Simulation summary

Crystal, Space group, System, Theory, Remark, Work function φ [eV]
ScZn3 intermetallic, P63/mmc, "(0001) surface, 8.8 Å thick film", DFT (PBE), -, 3.97
FeB-type HfSi(001), -, 7.8 Å thick film, DFT (PBEsol), -, 4.23
CoPtGeSi, Pmn21, "(100) surface, 3.5 Å film", optB86b-vdW, -, 4.81
ordered CoGe0.5Si0.5(001), P21, 8.9 Å thick film, DFT (PBEsol), -, 4.63
FeB-type TiSi, Pnma, "(010) surface, 3.6 Å film", DFT-LDA, -, 4.49
NbW intermetallic, Cmmm, "(100) surface, 8.0 Å thick film", DFT (PBEsol), -, 3.99
hafnium tantalum silicide (HfTaSi2), R-3m, "(11-20) surface, 7.3 Å thick film", DFT (PBE), -, 4.44
tantalum indium sulfide (TaInS2), P-6m2, "(11-20) surface, 6.6 Å thick film", DFT (PBEsol), -, 4.32
WSSe, R3m, "nanosheet, N = 4 layers", DFT-LDA, doubtful, 3.48
HfZrSi2, Pmn21, "(100) surface, 3.8 Å film", DFT (PBEsol), -, 3.98
ordered ZrSe1.5Te0.5, Cm, "nanosheet, 1L nanosheet", DFT (PBE), -, 4.96
Ta2C, -, "(10-10) film, about 8 Å thick, with V for the outermost Ta", DFT (PBE), -, 3.35
alpha-Nb2C(100), Pnma, 16.3 Å thick film, optB88-vdW, -, 3.46
Sn4S4Te3Se, P3m1, "sheet, 2 layers", r²SCAN+D3(BJ), doubtful, 4.94
ordered Hf0.5Ti0.5SSe, P2/m, "nanosheet, N = 3 layers", DFT (PBEsol), -, 5.52
HfSnS2Se2, -, nanosheet, DFT (PBEsol), -, 6.11